First-principles data

Within DFT-r2SCAN, Sc solute at the Σ5(210)[001] STGB in fcc Rh (one segregated atom for every 0.81 nm² of boundary) (remark: only its sign was checked against measurements; the host has moments that may be an artifact) is found to have a Rice-Wang strengthening energy per solute atom (positive = strengthening, negative = embrittling), solute in its most stable site on either fracture surface of -0.31 eV and a change in ideal work of separation per area, solute in its most stable free-surface site on either side of -0.06 J/m^2.

Within RPBE, the Ta atom at the [1-100]-axis symmetric tilt grain boundary on the (11-23) plane of hcp Ru (one segregated atom for every 0.83 nm² of boundary) (remark: only its sign in r2SCAN was checked against measurements) is found to have a Rice-Wang strengthening energy per solute atom (positive = strengthening, negative = embrittling), solute in its most stable site on either fracture surface of 0.29 eV.

In-doped Σ3 (112)[1-10] symmetric tilt grain boundary of fcc Cu (one segregated atom for every 0.63 nm² of boundary) was studied in DFT-r2SCAN (remark: only its sign was checked against measurements), where its Rice-Wang strengthening energy per solute atom (positive = strengthening, negative = embrittling), solute in its most stable site on either fracture surface equals -0.92 eV and its change in ideal work of separation per area, solute in its most stable free-surface site on either side equals -0.24 J/m^2.

P substituting for Sc at the Σ3 (112)[1-10] symmetric tilt grain boundary in L1_2 Al3Sc (one segregated atom for every 1.64 nm² of boundary) was studied in DFT-r2SCAN (remark: not checked against measurements; the host has moments that may be an artifact; the cut leaves faces that lie above the crystal's plain ones), where its Rice-Wang strengthening energy per solute atom (positive = strengthening, negative = embrittling), solute in its most stable site on either fracture surface equals -1.38 eV, its change in ideal work of separation per area, solute in its most stable free-surface site on either side equals -0.14 J/m^2 and its surface segregation energy from a substitutional site in bulk Al3Sc, solute at its most stable site on either fracture surface (negative if bound) equals -3.43 eV.

Cl at the Σ5 (310)[001] symmetric tilt grain boundary in bcc Mo (one solute atom per 0.78 nm²) was studied in DFT-PBEsol (remark: only its sign in r2SCAN was checked against measurements), where its Rice-Wang strengthening energy per solute atom (positive = strengthening, negative = embrittling), solute in its most stable site on either fracture surface equals -4.33 eV.

Cl on the Al site at the (112)[1-10] symmetric tilt grain boundary in θ-CuAl2 (one segregated atom for every 0.83 nm² of boundary) was studied in RPBE (remark: not checked against measurements; the fracture surfaces are metastable), where its Rice-Wang change in work of separation per solute atom, solute left in its as-cleaved position (negative if embrittling) equals -2.16 eV.

interstitial hydrogen at the commensurate Ti(0001)/RuAl(110) interface (A = 1.26 nm² per solute, coincidence lattice of 10:18 surface meshes, azimuthal rotation 5.3°, Ti strained by -2.2% and -4.2%) was studied in DFT-r2SCAN (remark: this method missed its lab check; an idealized interface, with no sites tried inside the Ti; the conductor would break within itself first), where its Rice-Wang change in work of separation per solute atom, solute on the RuAl fracture surface (negative if embrittling) equals -0.27 eV and its change in Griffith work of interfacial separation due to the solute, per unit area, solute on the RuAl free surface after cleavage equals -0.03 J/m^2.

interfacial Ni in the Cu(111)/N-TaN(0001) coincidence interface (N-terminated TaN, WC structure type) (one impurity atom per 0.66 nm², near-coincidence match of 4:3 surface cells, in-plane rotation 30°, misfit accommodated by straining TaN -0.6% and -0.6%) was studied in DFT-PBEsol (remark: the same calculation in r2SCAN missed its lab check; an idealized interface, with no sites tried inside the TaN; the fracture surfaces are metastable), where its Rice-Wang change in work of separation per solute atom, solute on the TaN fracture surface (negative if embrittling) equals 0.11 eV.